Calculated properties

compound	case	functional	remark	result
clean (0001) facet of Ru	reaction Ru(dmbd)(CO)3 → Ru(dmbd)(CO)3* (between the inhibitors; Ru(dmbd)(CO)3 = tricarbonyl(2,3-dimethylbutadiene)ruthenium) at a full inhibitor layer of aniline (bound by aniline → C6H6N* + ½ H2; 1.9 per nm²), 1.57 nm² surface unit cell	optB88-vdW//r²SCAN+rVV10	not checked against measurements; the top may be a constrained point on the way into the layer	transition-state energy (relative to the separated reactants) -0.53 eV; activation barrier (from the adsorbed state) 0.41 eV
clean (110) facet of Mo	reaction MoO2Cl2 → MoO2Cl* + Cl* at a full inhibitor layer of (diethylamino)trimethylsilane (bound by SiMe3(NEt2) → C4H10N* + SiC3H9*; 1.3 per nm²), 1.54 nm² surface unit cell	rev-vdW-DF2//r²SCAN+rVV10	not checked against measurements; a lower path may exist; the inhibitors move aside, over an unknown barrier; the top may be a constrained point on the way into the layer	transition-state energy (relative to the separated reactants) -0.34 eV
clean (110) facet of W	reaction MoCl5 → MoCl4* + Cl* at a full inhibitor layer of C6H6 (bound by C6H6 → C6H5* + ½ H2; 2.7 per nm²), 1.48 nm² surface unit cell	r²SCAN+rVV10	not checked against measurements; the inhibitors move aside, over an unknown barrier; the top may be a constrained point on the way into the layer	transition-state energy (relative to the separated reactants) -0.87 eV; shift of the transition-state energy by the inhibitor (inhibited less uninhibited surface, each at its best site) 5.89 eV
a-Ta2O5 (4.7 OH/nm²)	reaction O-H* + Hf(MeCp)2Me(OMe) → O-Hf(MeCp)2(OMe)* + CH4 (Hf(MeCp)2Me(OMe) = methoxo(methyl)bis(methylcyclopentadienyl)hafnium), 1.27 nm² surface unit cell	r²SCAN+rVV10	this method missed its lab check on barriers; one patch of a glass that a learned potential made; the slab has a lower form	transition-state energy (relative to the separated reactants) -1.39 eV
a-SiO2 (4.1 OH/nm²)	reaction Ru(chd)(CO)3 → Ru(chd)(CO)2* + CO (Ru(chd)(CO)3 = tricarbonyl(1,3-cyclohexadiene)ruthenium) at a full inhibitor layer of butylphosphonic acid (bound by BuPO3H2 + OH* → PC4H10O3* + H2O; 3.4 per nm²), less one molecule per cell,, 1.45 nm² surface unit cell	optB88-vdW//r²SCAN+rVV10	not checked against measurements; from a constrained structure, not a true saddle; one patch of a glass that a learned potential made; the slab has a lower form	transition-state energy (relative to the separated reactants) 0.91 eV; activation barrier (from the adsorbed state) 2.02 eV; shift of the transition-state energy by the inhibitor (inhibited less uninhibited surface, each at its best site) 0.33 eV
clean (111) facet of Cu	reaction [C4H9S]* + HfCp(NMe2)3 → NMe2* + [C4H9S]Hf(C5H5)(NMe2)2* (HfCp(NMe2)3 = (cyclopentadienyl)tris(dimethylamido)hafnium) at a full inhibitor layer of diethyl sulfide (bound by Et2S → C4H9S* + ½ H2; 2.7 per nm²), 1.48 nm² surface unit cell	optB88-vdW//r²SCAN+rVV10	not checked against measurements; an unconfirmed saddle	transition-state energy (relative to the separated reactants) 1.22 eV; activation barrier (from the adsorbed state) 2.16 eV
amorphous Si3N4 with 4.3×10¹⁴ cm⁻² NH2 and 4.3×10¹⁴ cm⁻² NH	reaction [C5H7O2]* + Hf(MeCp)2Me(OMe) → Me* + [C5H7O2]Hf(MeCp)2(OMe) (Hf(MeCp)2Me(OMe) = methoxo(methyl)bis(methylcyclopentadienyl)hafnium) at a full inhibitor layer of acetylacetone (enol) (bound by Hacac + NH2* → C5H7O2* + NH3; 3.4 per nm²), 1.16 nm² surface unit cell	rev-vdW-DF2//r²SCAN+rVV10	not checked against measurements; from a constrained structure, not a true saddle; its edge-sharing tetrahedra may be unusually reactive; one patch of a glass that a learned potential made; the slab has a lower form	transition-state energy (relative to the separated reactants) 5.20 eV; activation barrier (from the adsorbed state) 5.93 eV
amorphous hydrogenated silicon-rich nitride (SiN:H) with 13 atomic percent hydrogen (simulation cell Si52N56H16)	reaction Si-H + HF → Si-F + H2 of one molecule with one Si-H bond, average of 3 typical bonds	PBE0-D3(BJ) on r²SCAN+rVV10 geometries	barely checked against measurements; the glass is a bond-switching model; probably about 0.2 eV too low, to judge by coupled cluster on molecules	transition-state energy (relative to the free gas and the empty glass) 1.34 eV; activation barrier (from the molecule's lowest state beside the bond) 1.62 eV
organosilicate glass (SiCOH) with one methyl group to three Si (modelled as Si30C10O55H30)	reaction Si-CH3 + HF → Si-F + CH4 of one molecule with one Si-CH3 bond, mean over 3 typical bonds	rev-vdW-DF2 on r²SCAN+rVV10 geometries	barely checked against measurements; the glass is a bond-switching model; probably about 0.2 eV too low, to judge by coupled cluster on molecules	transition-state energy (relative to the free gas and the empty glass) 1.41 eV; activation barrier (from the molecule's lowest state beside the bond) 1.86 eV
clean (0001) facet of Co	reaction Ru(EtCp)2 → C14H17Ru* + H* (by C-H scission; Ru(EtCp)2 = bis(ethylcyclopentadienyl)ruthenium) at a full inhibitor layer of (dimethylamino)trimethylsilane (bound by SiMe3(NMe2) → SiC5H14N* + ½ H2; 2.0 per nm²), 1.47 nm² surface unit cell	r²SCAN+rVV10	not checked against measurements; the inhibitors move aside, over an unknown barrier	transition-state energy (relative to the separated reactants) 0.31 eV; activation barrier (from the adsorbed state) 1.21 eV; shift of the transition-state energy by the inhibitor (inhibited less uninhibited surface, each at its best site) 0.93 eV; reaction energy (from the separated reactants to the adsorbed products) -0.32 eV
bare (100) face of TiN	reaction MoCl5 → MoCl4* + Cl* at a full inhibitor layer of CF3COOH (bound by CF3COOH → C2O2F3* + ½ H2; 5.6 per nm²), less one molecule per cell,, 1.78 nm² surface unit cell	optB88-vdW//r²SCAN+rVV10	not checked against measurements	transition-state energy (relative to the separated reactants) -1.28 eV; shift of the transition-state energy by the inhibitor (inhibited less uninhibited surface, each at its best site) 3.79 eV; reaction energy (from the separated reactants to the adsorbed products) -1.33 eV
amorphous Al2O3 with 7.2 OH per nm²	reaction Si(nPr)Cl3 → SiC3H7Cl2* + Cl* (Si(nPr)Cl3 = trichloro(propyl)silane), 1.11 nm² cell	r²SCAN+rVV10	this method missed its lab check on barriers; one patch of a glass that a learned potential made; the slab has a lower form	transition-state energy (relative to the separated reactants) -0.40 eV
bare Pt(111)	reaction HfCp2Me2 → Hf(C5H5)Me2* + C5H5* (HfCp2Me2 = bis(cyclopentadienyl)dimethylhafnium), 1.07 nm² cell	optB88-vdW//r²SCAN+rVV10	r2SCAN+rVV10 missed its lab check on barriers; a higher saddle may lie on the way; its electronic state is in doubt	transition-state energy (relative to the separated reactants) -1.56 eV
glassy InGaZnO4	reaction In-O + H2O → In-OH + H-O of one molecule with one In-O bond, average of 3 typical bonds	r²SCAN on r²SCAN+rVV10 geometries	barely checked against measurements; a learned potential made the glass; probably about 0.2 eV too low, to judge by coupled cluster on molecules; the search is unsure in glasses with a metal; at some sites the attacked bond doesn't fully break; a higher saddle may lie on the way; at some sites a higher saddle may lie on the way	transition-state energy (relative to the free gas and the empty glass) 1.42 eV
fluorine-doped silicate glass (SiOF) with 7 at% F (Si36F8O68 supercell)	reaction Si-O + H2O → Si-OH + H-O of one molecule with one Si-O bond, local geometry of one site picked for low-energy transition and final states: 1.63 Å bond from the attacked Si (4 O ligands) to the leaving O (bound to 2 Si, 123° apart)	rev-vdW-DF2 on r²SCAN+rVV10 geometries	barely checked against measurements; the glass is a bond-switching model; probably about 0.2 eV too low, to judge by coupled cluster on molecules	transition-state energy (relative to the free gas and the empty glass) 0.40 eV; activation barrier (from the molecule's lowest state beside the bond) 0.69 eV
glassy TiO2	reaction Ti-O + NH3 → Ti-NH2 + H-O of one molecule with one Ti-O bond, one bond chosen as representative, 2.02 Å long, coordination 6 O at the attacked Ti and 3 Ti at the leaving O, angles to the bond at that O 109° and 129°	r²SCAN+rVV10	barely checked against measurements; a learned potential made the glass; other bonds change too; probably about 0.2 eV too low, to judge by coupled cluster on molecules; the search is unsure in glasses with a metal; the attacked bond doesn't fully break	transition-state energy (relative to the free gas and the empty glass) 2.40 eV; activation barrier (from the molecule's lowest state beside the bond) 0.94 eV
amorphous MoO3 with 4.1 OH per nm² (a model of molybdenum's native oxide)	reaction Hf(NMe2)4 → Hf(NMe2)3* + NMe2* (Hf(NMe2)4 = tetrakis(dimethylamido)hafnium) at a full inhibitor layer of aniline (bound by aniline + OH* → C6H6N* + H2O; 2.7 per nm²), 1.46 nm² cell	optB88-vdW//r²SCAN+rVV10	not checked against measurements; a structure isn't fully relaxed; from a constrained structure, not a true saddle; its electronic state is in doubt; one patch of a glass that a learned potential made	transition-state energy (relative to the separated reactants) -1.74 eV; activation barrier (from the adsorbed state) 0.29 eV; shift of the transition-state energy by the inhibitor (inhibited less uninhibited surface, each at its best site) -0.37 eV
clean Ge(001)-(2×1)	reaction BH3(g) → BH2* + H* (dissociative adsorption; BH2 goes to the Sn atom and H to the Ge atom) at the two atoms of one dimer (bare Ge and bare Sn), surface cell area 2.56 nm²	rev-vdW-DF2//r²SCAN+rVV10	r2SCAN+rVV10 missed its lab check on barriers	transition-state energy (relative to the separated reactants) -0.71 eV; reverse barrier 0.22 eV
Cu2O(100) with bridging OH at an areal density of 5.6/nm², standing in for copper's native oxide	reaction [C2H3O2]* + Ru(tmm)(CO)3 → [C2H3O2]Ru(tmm)(CO)2* + CO (Ru(tmm)(CO)3 = tricarbonyl(trimethylenemethane)ruthenium) at a full inhibitor layer of acetic acid (bound by AcOH + OH* → C2H3O2* + H2O; 5.6 per nm²), less one molecule per cell,, 1.43 nm² surface unit cell	rev-vdW-DF2//r²SCAN+rVV10	not checked against measurements; an unconfirmed saddle	transition-state energy (relative to the separated reactants) 1.53 eV; activation barrier (from the adsorbed state) 2.09 eV
clean NiSi(010) (Pnma setting, b the shortest axis)	reaction HfCl4 → HfCl3* + Cl* (with further changes of bonds), 1.13 nm² surface unit cell	RPBE//r²SCAN+rVV10	r2SCAN+rVV10 missed its lab check on barriers; the slab has a lower form	transition-state energy (relative to the separated reactants) 0.11 eV
a-HfO2 (6.7 OH/nm²)	reaction [C4H9S]* + Hf(OtBu)4 → OtBu* + [C4H9S]Hf(OtBu)3 (Hf(OtBu)4 = tetrakis(tert-butoxo)hafnium) at a full inhibitor layer of butanethiol (bound by BuSH + OH* → C4H9S* + H2O; 3.3 per nm²), 1.19 nm² surface unit cell	ωB97M-V//r²SCAN+rVV10	not checked against measurements; from a constrained structure, not a true saddle; one patch of a glass that a learned potential made	transition-state energy (relative to the separated reactants) 0.38 eV
amorphous SiBCN (hydrogen content 8 at.%, cell composition Si28B24N54C8H10)	reaction Si-C + H2 → Si-H + H-C of one molecule with one Si-C bond, site selected as typical, Si–C distance 1.9 Å, first shell of 2 N and 2 C for the attacked Si, 2 B and 2 Si for the leaving C, Si–C–neighbor angles 95°, 115°, 130°	r²SCAN on r²SCAN+rVV10 geometries	barely checked against measurements; the glass is a bond-switching model; other bonds change too; this glass's gap and easiest reactions may be those of defects; probably about 0.2 eV too low, to judge by coupled cluster on molecules	transition-state energy (relative to the free gas and the empty glass) 3.05 eV; activation barrier (from the molecule's lowest state beside the bond) 0.84 eV
amorphous Si2N2O surface model with NH2, OH and NH groups at respective areal densities of 1.7, 3.4 and 3.4 nm⁻²	reaction N-H* + RuO4 → N-RuO3(OH)*, 1.18 nm² surface unit cell	r²SCAN+rVV10	this method missed its lab check on barriers; its edge-sharing tetrahedra may be unusually reactive; one patch of a glass that a learned potential made; the slab has a lower form	transition-state energy (relative to the separated reactants) 0.78 eV
glassy Sc2O3	reaction Sc-O + H2O → Sc-OH + H-O of one molecule with one Sc-O bond, at one 2.11 Å bond picked for a low transition state and for a low product, with the attacked Sc bonded to 6 O, and the leaving O to 4 Sc at angles of 101°, 104° and 113° to the bond	rev-vdW-DF2 on r²SCAN+rVV10 geometries	barely checked against measurements; a learned potential made the glass; probably about 0.2 eV too low, to judge by coupled cluster on molecules; the search is unsure in glasses with a metal; the attacked bond doesn't fully break	transition-state energy (relative to the free gas and the empty glass) 0.04 eV; activation barrier (from the molecule's lowest state beside the bond) 0.58 eV